tetragonal TaZr2Ge2(101) (P4/mbm, tetragonal), 9.9 Å thick film
functional: r2SCAN+SOC
density of states within about 0.2 eV of the Fermi level: 0.597 states/eV per atom

tetragonal Cu8Au (I4/mmm, tetragonal)
functional: PBEsol+D3(BJ)
density of states within about 0.2 eV of the Fermi level: 0.296 states/eV per atom

orthorhombic Ce2Si7 (Cmmm, orthorhombic)
functional: r2SCAN+SOC
density of states within about 0.2 eV of the Fermi level: 0.815 states/eV per atom

tetragonal V2Sc(110) (I4/mmm, tetragonal), 9.0 Å thick film
functional: hybrid DFT (HSE06)
density of states within about 0.2 eV of the Fermi level: 0.402 states/eV per atom

tetragonal AlNiCo2 (I-4m2, tetragonal)
functional: mBEEF
density of states within about 0.2 eV of the Fermi level: 0.631 states/eV per atom
mean Fermi velocity: 3.328 10⁵ m/s
spin polarisation near the Fermi level: -51.82 %
largest spin moment on one atom: 1.782 μB

tetragonal ZnRh3W2 (P4/mmm, tetragonal)
functional: DFT (r2SCAN)
density of states within about 0.2 eV of the Fermi level: 0.515 states/eV per atom

trigonal ordered Ge0.5Si2.5C(11-20) (P3m1, trigonal), 8.4 Å thick film
functional: WC
density of states within about 0.2 eV of the Fermi level: 0.116 states/eV per atom

orthorhombic Mo6W3V2Nb(010) (Cmmm, orthorhombic), 14.0 Å thick film
functional: DFT (r2SCAN)
density of states within about 0.2 eV of the Fermi level: 0.769 states/eV per atom